Simulation summary

| compound | functional | remark | transition-state electronic energy relative to the separated reactants (singlet path) [kJ/mol] |
|---|---|---|---|
| gas-phase ligand exchange TaCp(CO)4 + Al(CH3)3 → Ta(CH3)(CO)4 + Al(CH3)2Cp | PW6B95-D3(BJ) on a saddle from the learned potential OrbMol-v2 | not checked against measurements; DFT didn't confirm this saddle | 246.3 |